## YTi2Co2 [I4/mmm], (100) surface, 16.4 Å film
LDA results
WF: 3.96 eV